B2GP-PLYP-D3(BJ)//ωB97X-D3(BJ) gives the gas-phase dissociative ionization e⁻ + GeMe2(SiH3) → GeMe2⁺ + SiH3 + 2 e⁻ (remark: not checked against measurements) a thermochemical threshold energy at 0 K of 9.76 eV.
B2GP-PLYP-D3(BJ)//ωB97X-D3(BJ) gives dissociative electron ionisation of an isolated Si(NH2)2 molecule into Si(NH2)⁺, neutral NH2 and 2 outgoing electrons (remark: not checked against measurements) a thermochemical threshold energy at 0 K of 11.01 eV.